DFT results

At the r2SCAN+rVV10 level, antipolar o-HfO2 (Pbca) with 6.25% of cation sites occupied by La and 6.25% by Nb (in-plane lattice fixed to the polar phase's (001) plane at -2% biaxial strain, most stable orientation of this phase, one Hf28La2Nb2O64 special quasirandom structure) shows a Bader charge of La (average) of 2.15 e, a Bader charge of Hf (average) of 2.73 e, a Bader charge of Nb (average) of 2.88 e and a Bader charge of O (average) of -1.35 e. At the r2SCAN+rVV10 level, HfO2 (polar orthorhombic Pca2₁) doped with La on 6.25% of the cation sublattice and charge-balanced by vacancies on 1.56% of O sites (in-plane lattice fixed to the polar phase's (001) plane at +3% biaxial strain, most stable orientation of this phase, one Hf30La2O63 special quasirandom structure) shows a Bader charge of La (average) of 2.15 e, a Bader charge of Hf (average) of 2.73 e and a Bader charge of O (average) of -1.37 e.